Calculated properties

Calculations on the (100) surface plane of HfTaC2 in P4/nmm (9.6 Å film) with HSE03 yield a calculated E_gap of 0.00 eV. With hybrid DFT (HSE06), we obtain for the (100) surface plane of Rh2O3(II)-type Ga2O3 (11.0 Å film) a calculated E_gap of 4.04 eV. When bulk Ga2O3 (β, C2/m) is measured, the optical gap is 4.7 eV (single crystal, (100) face, UV transmission). Calculations on the (001) surface plane of IrSiTe in P21/c (14.5 Å film) with LAK yield a calculated E_gap of 0.00 eV. Calculations on the (10-10) surface plane of Mg4Au3In in R-3m (4.1 Å film) with HISS yield a calculated E_gap of 0.00 eV. With DFT (LDA), we obtain for Cs2CdSnTe4 in I-42m a calculated E_gap of 0.95 eV. Calculations on the (100) surface plane of Hf2Si in I4/mcm (13.0 Å film) with HISS yield a calculated E_gap of 0.00 eV. With HSE12s, we obtain for the (10-10) surface plane of hexagonal Cr2N (16.3 Å film) a calculated E_gap of 0.00 eV. In the lab, bulk Cr2N (P-31m) shows a band gap of 0 eV (metallic, no gap). With hybrid DFT (HSE06), we obtain for the (10-10) surface plane of Cs2LiCrBr6 in P-3m1 (12.9 Å film) a calculated E_gap of 2.92 eV. With DFT (LDA), we obtain for the (11-20) surface plane of MgLaNi2P2 in P-3m1 (5.9 Å film) a calculated E_gap of 0.00 eV. Calculations on AcTlSe2 in R-3m with DFT (PBEsol) yield a calculated E_gap of 1.64 eV. With DFT (r2SCAN), we obtain for KCaP in P4/nmm a calculated E_gap of 2.17 eV. Calculations on the (11-20) surface of MgHg3Te4 in R3m (9.2 Å film) with hybrid DFT (HSE06) yield a calculated E_gap of 1.65 eV. Calculations on V2Co in I4/mcm with DFT (PBEsol) yield a calculated E_gap of 0.00 eV. Calculations on the (100) surface plane of IrRhNi2 in I-4m2 (7.2 Å film) with hybrid DFT (HSE06) yield a calculated E_gap of 0.00 eV. With HSE12s, we obtain for a (11-20) surface slab of Zr2WVC4 (about 8 Å thick, with Ta for the outermost Zr) a calculated E_gap of 0.00 eV. With HISS, we obtain for hexagonal YSi2 a calculated E_gap of 0.00 eV. Experiment gives YSi2 (phase not stated) a band gap of 0 eV (metallic, no gap). With DFT (r2SCAN), we obtain for Cd2GePbAs4 in Fmm2 a calculated E_gap of 0.00 eV. With DFT (PBEsol), we obtain for the (11-20) surface plane of V3Ru3Ga2 in R3m (10.5 Å film) a calculated E_gap of 0.00 eV. With SCAN+rVV10, we obtain for the (100) surface plane of CsCNSe in Pnma (12.1 Å film) a calculated E_gap of 4.23 eV. Calculations on Eu2BiSb2 in Immm with hybrid DFT (HSE06) yield a calculated E_gap of 0.00 eV. Calculations on Ni4SnSiO8 in F-43m with DFT (LDA) yield a calculated E_gap of 0.18 eV. With DFT (r2SCAN), we obtain for GaBAl6N4As4 in P1 a calculated E_gap of 0.30 eV. Calculations on the (311) surface plane of fluorite CaF2 (6.5 Å film) with hybrid DFT (HSE06) yield a calculated E_gap of 8.09 eV. Measurements on bulk CaF2 (Fm-3m) find a band gap of 11.92 eV. Calculations on the (100) surface plane of SrIrBN in P4/nmm (16.9 Å film) with rMS-RPBEl yield a calculated E_gap of 0.00 eV.